DFT results

AgCrTiS₄ in #24, substitutional As on the S site (As_S) (next to 1 Ag, 2 Cr and 1 Ti), 1 in 16; SevenNet-0 (machine-learned potential) (remark: doubtful); substitution energy 1.31 eV
ZrTi₄(1 0 1) in #87, 10.5 Å film; optB88-vdW; work function 3.09 eV
LiSrBi in P4/nmm, (100) surface, 7.2 Å film; DFT-PBEsol; surface energy 0.73 J/m2
AuAg₁₂Sn₃ in #38, neutral Ag vacancy (V_Ag) (site 6 of 7), 32-atom cell; DFT-r2SCAN; mean outward shift of the defect site's first shell of neighbours -0.040 Å; largest shift of a host atom 0.098 Å
Li₂O(0 0 1) in #136, 18.4 Å film; DFT (LDA); electron affinity 2.03 eV
Ti2Pt2NiCuAl2 in P-4m2; DFT-r2SCAN; density of states within about 0.4 eV of the Fermi level 0.572 states/eV per atom
MnPt₃O₈, freestanding sheet; DFT-PBEsol; electron affinity 6.07 eV
FeSbSe in P21/c, (010) surface, 9.0 Å film; DFT-HSE06; electron affinity 4.47 eV
Ti₂MoSb in #123; DFT-PBEsol; bulk modulus 158 GPa
Ir₂CoPt(1 1 0) in #99, 7.6 Å film; DFT-PBEsol; calculated band gap 0.00 eV
NaBaAgSnSe4 in I-4, (100) surface, 3.7 Å film; DFT-r2SCAN; ionization potential 6.01 eV
velikite (Cu₂HgSnS₄), substitutional Cd on the Hg site (Cd_Hg), 1 in 4; DFT-HSE06 (remark: doubtful: it includes the strain energy of another functional's geometry); substitution energy -1.05 eV
NbVSb₄ in #8, substitutional W on the Nb site (W_Nb), 1 in 6; r2SCAN+SOC; density of states within about 0.4 eV of the Fermi level 0.344 states/eV per atom
Pt₈Cu in #139; DFT-r2SCAN; density 20.04 g/cm³; mean distance to the nearest neighbour 2.716 Å; lattice constant a 8.297 Å; lattice constant c 3.910 Å; mean distance from Pt to its 12 nearest neighbours 2.770 Å
Fe₄Al₃B₂ in #123, substitutional Co on the Fe site (Co_Fe) (14-fold site), 1 in 16; DFT-r2SCAN; substitution energy -0.63 eV
CoPd₂ in #139; MACE-MPA-0 (machine-learned potential); formation energy -0.01 eV/atom
Fe₃S in #82; GAM (remark: doubtful: it includes the strain energy of another functional's geometry); formation energy 0.18 eV/atom
ZrGeO₄ in #141; DFT-PBEsol; mean electronic relative permittivity 4.519; long-wavelength refractive index (mean over directions) 2.126; birefringence (extraordinary less ordinary index) 0.108
beta-BiNbO₄, substitutional Pt on the Nb site (Pt_Nb) (site 1 of 2), 1 in 4; DFT-PBEsol; substitution energy 8.44 eV
MgSc2Pd3 in P-3m1, (10-10) surface, 11.9 Å film; DFT-PBEsol; density of states within about 0.2 eV of the Fermi level 0.609 states/eV per atom
Zr₅Te₆ in #164, substitutional Mg on the Zr site (Mg_Zr) (site 1 of 4), 1 in 15; SOGGA11 (remark: doubtful: it includes the strain energy of another functional's geometry); substitution energy 1.58 eV
AgNi₂GaF₈(1 0 0) in #65, 10.0 Å film; DFT-r2SCAN; electron affinity 5.46 eV
MgAg₂Zn in #225, substitutional Au on the Mg site (Au_Mg), 1 in 8; DFT (LDA); density of states within about 0.4 eV of the Fermi level 0.278 states/eV per atom
NaBeP(1 0 0) in #129, 9.4 Å film; DFT-HSE06; calculated band gap 1.83 eV
ZrCuSi(0 0 1) in #62, 7.2 Å film; DFT-HSE06 (remark: doubtful: it includes the strain energy of another functional's geometry); surface energy 2.38 J/m2
ScMoO₂(11-20) in #166, 10.6 Å film; PBEsol+DMFT; largest lasting moment of a d shell in the paramagnet 1.265 μB; largest instantaneous moment of a d shell 2.123 μB
D019 Fe₃Ga, substitutional Ni on the Ga site (Ni_Ga), 1 in 6; DFT-HSE06; density of states within about 0.4 eV of the Fermi level 0.389 states/eV per atom; spin polarisation near the Fermi level -45.45 %; net spin moment of the cell 49.95 μB; largest spin moment on one atom 2.943 μB
Pt₃Ag₂, (0001)-cut slab, about 12 Å thick; DFT-r2SCAN; density of states within about 0.2 eV of the Fermi level 0.518 states/eV per atom
GeSe₂ in #122, substitutional Pd on the Ge site (Pd_Ge), 1 in 16; DFT-HSE06 (remark: doubtful: it includes the strain energy of another functional's geometry); substitution energy 2.19 eV
Mg₂Ga₅ in #139, substitutional Cu on the Mg site (Cu_Mg), 1 in 12; AM05; density of states within about 0.4 eV of the Fermi level 0.273 states/eV per atom
TiTaB₃(0 0 1) in #63, 6.1 Å film; optB88-vdW; density of states within about 0.2 eV of the Fermi level 0.424 states/eV per atom
Cd2HgS2Se in Imm2, (010) surface, 8.4 Å film; DFT-PBEsol; calculated smallest direct gap 1.052 eV